Simulation summary

Ga2Nb3 (P4/mbm, tetragonal), (101)-oriented surface / r²SCAN / E_surf: 2.54 J m-2
Sn2MgO5 (Cmcm, orthorhombic), (110)-oriented surface / r²SCAN / E_surf: 0.90 J m-2
HgIn4Te3 (P2/c), (10-1) surface / r2SCAN+rVV10 / E_surf: 0.37 J m-2
Sc5Se5S (C2/m, monoclinic), (010)-oriented surface / r²SCAN / E_surf: 0.45 J m-2